Simulation summary

Within MACE-MPA-0 (machine-learned potential), La3YO (Pm-3m, cubic) is found to have an incompressibility of 54 GPa.
Within GGA-PBEsol, Hf3N (P6322, hexagonal) is found to have an incompressibility of 163 GPa.
Within GGA-PBEsol, MgCd2HgS4 (Pm, monoclinic) is found to have an incompressibility of 60 GPa.
Within SevenNet-l3i5 (machine-learned potential), Be3Zn3S2Se4 (Cm, monoclinic) is found to have an incompressibility of 71 GPa.
Within rVV10, HfPd2In (Fm-3m) is found to have an incompressibility of 142 GPa.
Ta3Mo2Co (P4/mmm) was studied in EAM (force field), where its incompressibility equals 196 GPa.
L10 PdCu (P4/mmm) was studied in PET-OMAD-S (machine-learned potential), where its incompressibility equals 168 GPa.
CuHg2GaSe4 (I-4, tetragonal) was studied in PET-OMat-S (machine-learned potential), where its incompressibility equals 50 GPa.
Mg2CdN2 (I4/mmm, tetragonal) was studied in PET-OMat-S (machine-learned potential), where its incompressibility equals 98 GPa.
Within GGA-PBEsol, La2Rh (R-3m, rhombohedral) (remark: doubtful: it relaxed to a cell whose proportions differ from the given one's by over 8%) is found to have an incompressibility of 28 GPa.
KAgCdS2 (P2/c, monoclinic) was studied in GGA-PBEsol, where its incompressibility equals 21 GPa.
Within HSE, EuIr3B2 (P6/mmm, hexagonal) is found to have an incompressibility of 246 GPa.
La5Ta2O12 (C2/m, monoclinic) was studied in GGA-PBEsol, where its incompressibility equals 143 GPa.
Within r²SCAN, B2AsP (P-4m2, tetragonal) is found to have an incompressibility of 156 GPa.
Within PET-OMAD-S (machine-learned potential), TaNb3P2N2 (Cm, monoclinic) is found to have an incompressibility of 216 GPa.
BaInAlTe4 (P4/nbm, tetragonal) was studied in GGA-PBEsol, where its incompressibility equals 23 GPa.
Within GGA-PBEsol, Fe2Ni3Pd (P4/mmm, tetragonal) is found to have an incompressibility of 213 GPa.
Sc4Sb3Se (Cmmm) was studied in MACE-MPA-0 (machine-learned potential), where its incompressibility equals 63 GPa.
Within PET-MAD-S 1.6 (machine-learned potential), SnGe5S2Te4 (Cm, monoclinic) is found to have an incompressibility of 29 GPa.
Within PET-OMat-S (machine-learned potential), Cs2AgRhCl6 (Fm-3m, cubic) is found to have an incompressibility of 28 GPa.
YNbSe4 (C2/c, monoclinic) was studied in MACE-MPA-0 (machine-learned potential), where its incompressibility equals 48 GPa.
Within SevenNet-0 (machine-learned potential), Ta2V2W3 (R-3m, rhombohedral) is found to have an incompressibility of 250 GPa.
Within rVV10, Hf3SSe4Te (P3m1, trigonal) is found to have an incompressibility of 34 GPa.
BaLa2Se3 (P-3m1, trigonal) was studied in GGA-PBEsol, where its incompressibility equals 63 GPa.